Simulation summary

r2SCAN gives InPt3Sn5 (space group C2/m) a net magnetization of 0.00 μB/atom.